Computed values

Formula & Method & Remark & Result \\
\hline
LiZn (100) [Fd$\bar{3}$m]/CdTe (100) [F$\bar{4}$3m] interface & r²SCAN+rVV10 with HSE06 band edges & this method failed a lab check: a barrier's change between two metals on one substrate & n-type barrier height 0.50 eV; p-type barrier height 0.79 eV \\
In0.625Ga0.375As/In0.75Ga0.25P on InP(001) & HSE06 + spin-orbit coupling & - & E$_{c}$(second layer) - E$_{c}$(first layer) 0.419 eV; E$_{v}$(first layer) - E$_{v}$(second layer) 0.383 eV; computed E$_{g}$(first layer) 0.536 eV; computed E$_{g}$(second layer) 1.337 eV \\
YGa$_{2}$ (10$\bar{1}$1) [P6/mmm] deposited on LaSF (001) [P4/nmm] & r²SCAN+rVV10 & this method failed a lab check: work of separation & work of separation 1.15 J/m2 \\
Ti$_{2}$AlN (0001) [P6$_{3}$/mmc]/HfZrO$_{4}$ (001) [P$\bar{1}$] [baddeleyite (001)] interface & r²SCAN+rVV10 with HSE06 band edges & this method failed a lab check: a barrier's change between two metals on one substrate & n-type barrier height 0.74 eV; p-type barrier height 4.63 eV \\
La$_{0.5}$Y$_{0.5}$Al$_{0.25}$Sc$_{0.75}$O$_{3}$–LaSc$_{x}$Y$_{1-x}$O$_{3}$ (x = 0.75) heterointerface, pseudomorphic on PbSn$_{0.5}$Ti$_{0.5}$O$_{3}$(001) & a dielectric-dependent hybrid + spin-orbit coupling & this method failed a lab check: barrier for electrons & E$_{c}$(second layer) - E$_{c}$(first layer) 0.009 eV \\
crystalline Mo$_{3}$AlC$_{4}$ gate electrode on a-ZrO$_{2}$, interfacial oxygen 7 nm⁻² & r²SCAN with HSE06 band edges & a learned potential made the glass; doubtful & p-type barrier height 3.889 eV \\
OsRu gate electrode on a-HfO$_{2}$ & r²SCAN with HSE06 band edges & a learned potential made the glass; doubtful & p-type barrier height 3.439 eV \\
Gd$_{2}$Ti$_{2}$O$_{7}$ (110) [Fd$\bar{3}$m] deposited on Lu$_{2}$Ti$_{2}$O$_{7}$ (110) [Fd$\bar{3}$m] & r²SCAN+rVV10 & - & work of separation 2.66 J/m2; shortest distance across the interface 1.93 angstrom; interfacial dipole shift -0.35 eV \\